First-principles data

compound & system & theory & remark & log10 of the equilibrium fractional coverage of the molecular (non-dissociated) precursor state at 250 °C, ignoring its reactions \\
\hline
a-SiO2 slab with 4.1 surface OH per nm² & tricarbonyl(cycloheptatriene)molybdenum adsorbed on a full inhibitor layer of (dimethylamino)trimethylsilane (bound by SiMe3(NMe2) + H* → SiC3H9* + C2H7N; 2.8 per nm²), 1.45 nm² slab cell, gas phase at 10 Pa & transition-state theory on ωB97M-V//r2SCAN+rVV10 & not checked against measurements; one patch of a glass that a learned potential made; the slab has a lower form; with estimated vibrations & -8.2 \\